First-principles data

formula, symmetry, case, method, result, observed
Rh6PbSi4 (rhodium lead silicide), "P-6m2, #187", -, PBE, mass density 9.53 g/cc; E_hull (compound itself excluded from the hull) 66 meV atom⁻¹; cohesion energy 5.72 eV per atom; electronic DOS g(EF) 0.48 per eV per atom, -
Ca2Ir3Si (calcium iridium silicide), "R-3m, #166", -, r2SCAN, atomic volume 17 A^3/atom, -
ordered Ga1.5Al0.5O3, "R3, #146", -, r2SCAN, hydrogenic donor ionization energy ED 30.21 meV; effective donor Bohr radius aD 18.3 Å; static dielectric constant for point-charge screening 12.9, -
Ga-doped Si (10^20.62 cm⁻³) grown at 900 °C, -, -, VASP (PBEsol with hybrid band edges), log₁₀(p/cm⁻³) 20.51; acceptor energy level 0.0431 eV; μ − μ_sat 0.537 eV, -
⅔ N + ⅓ CH3 on the C face of 3C-SiC(111) at +1% strain, -, -, PBEsol, grafting energy E_graft -0.353 eV per site, -
Zr2ON2, "C2/m, #12", -, r2SCAN, atomic volume 12 A^3/atom, -
Ba3Ca2ThSi3 (barium calcium thorium silicide), "P4/nmm, #129", (001)-oriented surface, PBE, surface energy σ 0.3 J m-2, -
defect chalcopyrite HgGa2Te4, -, -, r²SCAN+rVV10, mass density 6.34 g/cc; E_hull (compound itself excluded from the hull) -20 meV atom⁻¹; cohesion energy 2.75 eV per atom, "density = 6.42 g/cm³ (tetragonal defect chalcopyrite type, directly measured density)"
Ba3Y4O9, R3, -, r2SCAN, magnetization M 0.0 Bohr magnetons per atom, -
"TiN: the TiN(001) surface with 1 Cl and 2 H added, and 1 N removed, structure b31aa1", -, -, r2SCAN, energy relative to the starting structure -3.54 eV, -
YCuSb (yttrium copper antimonide), "F-43m, #216", (110)-oriented surface, r2SCAN, work function φ 3.9 eV, -
beta-Ge3N4(11-20) surface, -, -, r²SCAN+rVV10, ionization potential 5.5 eV, -